First-principles data

[CHGNet 0.3.0 (machine-learned potential)] HMnOI (#26), -3% biaxial strain in the (010) plane: energy relative to the unstrained cell = 3.803 meV/atom, mean in-plane stress, positive in tension = -1.121 GPa